compound; symmetry; system; functional; remark; result
SrAl2S4; Cccm; -; PET-MAD-S 1.6 (machine-learned potential); -; bulk modulus 41 GPa
(110) SrCa3Zn2 surface; P4/mmm; 10.5 Å film; r2SCAN+D3(BJ)-ATM; -; work function φ 2.85 eV
TaNbMoP3; Amm2; -; HSEsol; -; electronic density of states near the Fermi level (within about 0.4 eV) 0.233 states/eV per atom
La2Ni9Si; Cmmm; -; DFT (PBEsol); -; "length of lattice vector a 5.038 Å; lattice parameter b 8.320 Å; cell parameter along the c axis 7.860 Å"
RbScTe2; R-3m; (11-20) surface, 6.4 Å film; HSE06 hybrid DFT; -; surface formation energy 0.41 J/m^2
(110) WFePt2 surface; P4/mmm; 5.8 Å film; HSEsol; doubtful: it includes the strain energy of another functional's geometry; surface formation energy 2.98 J/m^2
Rb2TeSe2; Cmc2_1; -; DFT (PBEsol); without LO-TO splitting; highest Γ-point phonon frequency 193 cm⁻¹
CsMo3S3; P63/m; -; PET-MAD-S 1.6+D3(BJ) (machine-learned potential); -; cell volume per atom 23.4 Å3/atom